Calculated properties

The etch step (*Cl)2(*O)2(*OH)Zn → the surface without it + ZnCl2(g) (ZnCl2 leaving; once the site has reacted with 2 HCl) on pristine wurtzite ZnO(10-10) (periodic slab with a lateral area of 1.34 nm²) was studied in r2SCAN+rVV10 (remark: the saddle covers only part of the step; the saddle may be that of another motion), where its Zn-O distance at the transition state (a bond that the reaction breaks, shortest of 3) equals 3.34 Å, its Zn-O distance at the transition state (a bond that the reaction breaks, longest of 3) equals 4.39 Å, its Cl···Zn distance in the TS, shorter of the two bonds that break equals 2.31 Å and its Cl-Zn distance at the TS (longer of the two bonds cleaved) equals 5.03 Å.